Calculated properties

At the rev-vdW-DF2//r2SCAN+rVV10 level, 3-hexyne adsorbed on amorphous Si₃N₄ film surface with NH₂ and NH site densities of 4.3 and 4.3 nm⁻², respectively (surface cell area 1.16 nm²) (remark: not checked against measurements; one patch of a glass that a learned potential made; the slab has a lower form) shows a molecular adsorption energy (negative if bound) of -0.69 eV.
According to rev-vdW-DF2//r2SCAN+rVV10, hexafluoroacetylacetone (enol) adsorbed on amorphous SiO₂ film surface with an areal OH density of 4.1/nm² (surface cell area 1.45 nm²) (remark: not checked against measurements; one patch of a glass that a learned potential made; the slab has a lower form) has a molecular adsorption energy (negative if bound) of -0.80 eV.
According to optB88-vdW//r2SCAN+rVV10, MoCl5 adsorbed on a full inhibitor layer of thiophene (bound by thiophene → C4H3S* + ½ H2; 3.9 per nm²), less one molecule per cell, on bare TiN(100) surface (surface cell area 1.78 nm²) (remark: not checked against measurements; its electronic state is in doubt) has a molecular adsorption energy (negative if bound) of -3.58 eV.
According to optB88-vdW//r2SCAN+rVV10, bis(ethylcyclopentadienyl)ruthenium adsorbed on a full inhibitor layer of diethyl sulfide (bound by Et2S → C2H5S* + C2H5*; 2.5 per nm²), less one molecule per cell, on clean Ru(0001) surface (surface cell area 1.57 nm²) (remark: not checked against measurements; the inhibitors move aside, over an unknown barrier) has a molecular adsorption energy (negative if bound) of -0.87 eV.
At the r2SCAN+rVV10 level, HfI4 adsorbed on a full inhibitor layer of acetylacetone (enol) (bound by Hacac → C5H7O2* + ½ H2; 2.7 per nm²) on clean W(110) surface (surface cell area 1.48 nm²) (remark: not checked against measurements) shows a molecular adsorption energy (negative if bound) of -0.57 eV.